{"compound": "MgCd2Zn3S6", "space_group": "Cm", "system": "neutral F interstitial, 36-atom cell, from the pure elements", "method": "r2SCAN+rVV10", "remark": "doubtful: it includes the strain energy of another functional's geometry", "ΔE_f [eV]": -2.19}
{"compound": "MoCrC2", "space_group": "P-3m1", "system": "neutral C-site vacancy (V_C) (site 1 of 2), 32 atoms per supercell, pure elements as reference", "method": "GGA-PBEsol", "ΔE_f [eV]": 0.89}
{"compound": "MgZr2Ti", "space_group": "P4/mmm", "system": "neutral H interstitial (H_i), 36 atoms per supercell, pure elements as reference", "method": "GGA-PBEsol", "ΔE_f [eV]": -0.85}
{"compound": "CaIn2O4", "space_group": "Cmcm", "system": "neutral O vacancy (next to 2 Ca and 3 In), 28-atom cell, from the pure elements", "method": "r2SCAN meta-GGA", "ΔE_f [eV]": 4.81}